formula  symmetry  functional  remark  bulk modulus [GPa]
SrCaHgAs2  Cmc21  GGA-PBEsol  -  47
rhombohedral Co6Nb5Ta2  R-3m  MACE-MPA-0 (machine-learned potential)  -  207
RuCoNi2  P-6m2  GGA-PBEsol  -  253
FeZn2  I41/amd  MACE-MPA-0 (machine-learned potential)  -  112
orthorhombic IrScY  Pnma  PET-OMAD-S (machine-learned potential)  doubtful: it relaxed to a cell whose proportions differ from the given one's by over 8%  97
orthorhombic ZnCd2SeTe2  Cmc21  GGA-PBEsol  -  48
orthorhombic CoRuTi2Si2  Pmn21  GGA-PBEsol  -  201
Co2Pt3Cu7  Cmmm  MACE-MPA-0 (machine-learned potential)  -  169
monoclinic CoIr2Zr  C2/m  r²SCAN  doubtful: a missing or small moment may come from starting with too little spin, or none  259
orthorhombic SrLiAs  Pnma  GGA-PBEsol  -  42
monoclinic Ga2AlZn3Hf  C2/m  SevenNet-0 (machine-learned potential)  -  77
orthorhombic Pt3Co2La  Cmmm  SevenNet-0 (machine-learned potential)  -  150